| formula | symmetry | functional | E<sub>form</sub> [eV per atom] |
|---|---|---|---|
| Nb<sub>4</sub>Ru<sub>4</sub>C<sub>3</sub>N | I4mm | PET-OMat-S (machine-learned potential) | -0.3 |